Simulation summary

A complex of an Al-on-Si substitution and interstitial H in zircon-type ZrSiO4 (charge state 0, C1 symmetry) was studied in HSE06 at r²SCAN's lattice, where its length of the defect's H-O bond equals 0.981 Å and its H···O distance from the defect H atom to the nearest acceptor it points toward equals 1.967 Å.